r2SCAN+rVV10 with HSE06 band edges run on ordered In0.75Al0.25As [P-43m], Ti atom occupying an In lattice site (Ti_In), alloy with an ordered atomic arrangement (remark: spin-orbit coupling matters here, and is left out; less sure for a partly filled d or f shell; this method missed its lab check) finished: (0/+) defect level above the top of the valence band = 0.70 eV, (0/+) defect level below the bottom of the conduction band = 0.33 eV